Simulation summary

Formula  Symmetry  Case  Method  Result
BaCuF4  Cmc21  -1% uniaxial strain along [100]  PET-OMat-S (machine-learned potential)  E_strained − E_unstrained 0.120 meV/atom; uniaxial stress (tension positive) -0.254 GPa
orthorhombic GeSi₅  Pmma  at 4.5 GPa  Tersoff (force field)  lowest zone-center optical phonon frequency (negative if imaginary) 86.87 cm-1